## stack of ZrO2 (monoclinic, (010) orientation) between TiN(001) electrodes with its oxygen content raised by 5.5 atoms/nm², model's only Ti atom bonded to four N and two O in the electrode in a stack
PBEsol on r²SCAN geometries results
remark: atoms' shifts narrowly missed their lab check; one small model of the interface
initial-state Ti 2p CLS vs. the electrode-interior average: 1.08 eV

## metal-insulator-metal stack (amorphous HfO2, TiN(001) electrodes, O excess of 5.2 atoms/nm²), model's only Ti atom bonded to four N and two O in the electrode in a stack
PBEsol on r²SCAN geometries results
remark: atoms' shifts narrowly missed their lab check; one small model of the interface; the stack has a lower, rebuilt form
initial-state Ti 2p CLS vs. the electrode-interior average: 0.97 eV